r²SCAN+rVV10 gives the C₂H₆/Si₀.₅Ge₀.₅(100) adsorption system, clean p(2×2) substrate with buckled dimers (0.82 intact molecules per nm²) (remark: one random arrangement of the alloy) a minimum non-bonding separation of adsorbate H from surface Si of 2.56 angstrom, a largest Δr(C–H) upon adsorption of 0.009 angstrom and a largest Δd(C-C) on adsorption of -0.002 angstrom.

r²SCAN+rVV10 gives RuCp2 adsorbed on α-cristobalite SiO2(101) with 4.9 F per nm² (0.61 intact molecules per nm²) a minimum non-bonding separation of adsorbate H from surface Si of 3.00 angstrom and a largest Δr(Ru–C) upon adsorption of -0.012 angstrom.